We ran r2SCAN meta-GGA on NaSb(CO3)(SO4) (space group P21, #4) and found that its energy of formation is -1.53 eV/atom. We ran r2SCAN meta-GGA on Cs3Tl(SO4)2 (space group P-3m1) and found that its energy of formation is -1.86 eV/atom. We ran r2SCAN meta-GGA on ScCrPoO6 (space group P-31c) and found that its hole mass (in the ab plane) is 2.0 m_e and its hole mass (along c) is 5.9 m_e. We ran HSE06 hybrid DFT on the rubidium thallium zinc fluoride RbTlZnF6 (space group P312, #149) and found that its calculated band gap is 5.16 eV.